Simulation summary

Formula & Symmetry & Case & Theory & Remark & Result \\
\hline
Sm(NH₂SO₃)₃·H₂O (100) surface & No. 2 & half a plane of O termination above O & r²SCAN+rVV10 & - & Δz of surface O (positive away from the slab center) 0.19 Å \\
Tb₄Bi₃ (110) surface & No. 220 & half a plane of Tb termination above Bi & r²SCAN+rVV10 & - & Δz of surface Tb (positive away from the slab center) -0.38 Å \\
Ba₂MgSi₂O₇ & No. 15 & Li atom occupying a Mg lattice site (Li_Mg) & r²SCAN with HSE06 band edges & further charges may be stable & ZPL energy for electron capture by the 0 charge state 4.51 eV; reorganisation energy λ for electron capture by a centre of charge 0 1.47 eV; mean energy of the phonons coupled to electron capture by a center of charge 0 68 meV; lower-bound Huang-Rhys factor for capture of an electron by the defect with charge 0 21.7; classical activation energy for non-radiative electron capture by a centre of charge 0 1.57 eV; peak emission energy E_em for electron capture at charge 0 (if radiative) 3.04 eV \\
Zn₄Te₃Se & No. 215 & Li atom occupying a Zn lattice site (Li_Zn) & DFT-HSE06 & - & (1-/0) level relative to the valence band maximum 0.08 eV; (1-/0) level's depth below the conduction band minimum 2.00 eV \\
MgInAlTe4 & I-4 & Li on Mg's site, in the growth that favours it most & r²SCAN+rVV10 with HSE06 band edges & further charges may be stable & defect formation energy E^f for a mid-gap Fermi level 0.14 eV \\
Cu₂MgSnTe₄ (101) surface & No. 121 & half a plane of Mg termination above Te & r²SCAN+rVV10 & - & avg. surface energy γ_s 0.52 J m⁻²; filled surface-state level above E_v 0.22 eV; average isotropic surface stress (positive = tensile) -0.1 N/m \\
wurtzite CdS & P63mc & S vacancy & DFT-HSE06 & further charges may be stable & (0/2+) level relative to the valence band maximum 1.29 eV; (0/2+) level's depth below the conduction band minimum 0.94 eV \\
Cs₄Mg₃H₁₀ & No. 64 & Ba atom occupying a Cs lattice site (Ba_Cs), on the 8f position with (x, y, z) = (0, 0.05, 0.36) & DFT-HSE06 & further charges may be stable & (0/1+) level relative to the valence band maximum 3.90 eV; (0/1+) level's depth below the conduction band minimum 0.37 eV \\
Ca₂TaN₃ (010) surface & No. 36 & N termination above Ca₂Ta, from the bulk band edges & DFT-HSE06 & - & CBM depth below vacuum 0.2 eV \\
Ag₂B₂SeS₃ & No. 5 & N atom occupying a S lattice site (N_S), 2b (0 0.3 0.5), allowed μ_i giving the lowest defect E_form & r²SCAN with HSE06 band edges & - & E_f(q = 0, E_F = E_VBM) 3.13 eV; E_f(q = -1, E_F = E_VBM) 3.21 eV \\
Pb0.933Zn0.067Se & Fm-3m & random alloy & r²SCAN+rVV10 & - & formation energy from the elements -0.7 eV per atom \\
Ca₂MgO₃ (101̄1) surface & No. 164 & half a plane of O termination above Ca, O and Mg, from the bulk band edges & DFT-r2SCAN & - & VBM depth below vacuum 4.9 eV \\
SnBi₃ (112̄0) surface & No. 166 & half a plane of SnBi termination above 2 Bi & r²SCAN+rVV10 & - & specific surface energy 0.6 J m⁻² \\
K₃NaTh₂O₆ & No. 15 & Th antisite on the Na site (Th_Na) & DD-RSH-CAM & further charges may be stable & (2-/1-) level relative to the valence band maximum 6.97 eV; (2-/1-) level's depth below the conduction band minimum 0.09 eV \\
Hf₂Pd (001) surface & No. 139 & half a plane of Pd termination above Hf & DFT-r2SCAN & - & scalar surface stress ½ Tr f (positive if tensile) 1.2 N/m \\
Ba3Sb2O & Pbam & (110) surface, ending in Ba over Ba and Sb, from the bulk band edges & r²SCAN+rVV10 & - & CBM depth below vacuum 2.1 eV \\
ZrTi3Cu2 & P4mm & (001) surface, ending in Cu over Ti and, on the other side, ending in Zr over Ti & DFT-r2SCAN & - & avg. surface energy γ_s 1.79 J m⁻²; average isotropic surface stress (positive = tensile) 1.5 N/m \\
MoCr₂C (010) surface & No. 63 & C termination above 2 Cr & DFT-r2SCAN & - & work function φ 4.7 eV \\
pseudowollastonite (CaSiO₃) & No. 15 & Cl atom occupying an O lattice site (Cl_O), on the 8f position with (x, y, z) = (0.15, 0.15, 0.19) & DFT-HSE06 & - & (1-/1+) level relative to the valence band maximum 4.75 eV; (1-/1+) level's depth below the conduction band minimum 1.79 eV \\
Mg₃MoN₄ (110) surface & No. 31 & Mg termination above N and Mg, from the bulk band edges & DFT-r2SCAN & - & VBM depth below vacuum 4.8 eV \\
Ba₅Ga₅Sn & No. 187 & neutral vacant Ba site (Va_Ba), under Ba-rich growth conditions, Wyckoff site 2i, x = 2/3, y = 1/3, z = 0.21 & DFT-r2SCAN & - & defect formation enthalpy ΔH_f 1.1 eV \\
In0.25Ga0.75Se & P-6m2 & random alloy & r²SCAN+rVV10 & - & cell volume per atom 26 Å^3/atom \\
zeta-Mn₂N & - & aluminum dissolved at low concentration & DFT-r2SCAN & it replaces Mn; with a chemical potential of -0.04 eV for the replaced atom & solution enthalpy referenced to the pure solute element 0.01 eV \\
Ca4P6O19 & P-1 & Mg on Ca's site, site 2i at 0.03 0.18 0.15, in the growth that favours it most & r²SCAN with HSE06 band edges & - & E_f(q = 0, E_F = E_VBM) 0.49 eV; E_f(q = -2, E_F = E_VBM) 9.90 eV \\